First-principles data

Ru3Tc (space group P63/mmc, hexagonal); r2SCAN meta-GGA; formation energy from the elements -0.07 eV/atom
TiPbO2 (space group C2/m, monoclinic); r2SCAN+U+rVV10; formation energy from the elements -2.44 eV/atom
epsilon-cobalt monosilicide; r2SCAN meta-GGA; formation energy from the elements -0.47 eV/atom [experimental value: formation enthalpy -24 kcal/mol (FeSi type)]
VNb2O6 (space group P42/mnm, tetragonal); r2SCAN+U; formation energy from the elements -2.87 eV/atom